InB4O7 [Pmn21] / r2SCAN / CBM effective mass 7.10 m0
Rb3CdFe2F9 [C2] / r2SCAN+U / CBM effective mass 0.54 m0